Simulation summary

compound  system  functional  remark  defect level (0/-2) above EV of a-HfO2 [eV]
interstitial O near the interface of amorphous HfO2 on amorphous SiO2  1.3 Å into the amorphous HfO2 from interface 1, bonded to 3 Hf at charge +1, bonded to 1 Hf + 1 Si at charge -2  r2SCAN meta-GGA  one site in one model; the glass itself may hold the carrier; includes a wider rearrangement of the stack; the defect moves or rebonds away from this site; not converged with the cell's size; its depth differs with its charge; the same calculation in HSE06 missed its lab check  0.77